| Crystal | Case | Theory | Mass-weighted displacement ΔQ between the charge states (0/-1) [amu^½ Å] | Largest displacement of an atom between the charge states (0/-1) [Å] |
|---|---|---|---|---|
| 4H-carborundum | vacancy–H complex (v_C–H_i), at the k site of C, total magnetic moment 1 μ_B for q = 0 and 0 μ_B for q = -1 | r2SCAN | 1.40 | 0.14 |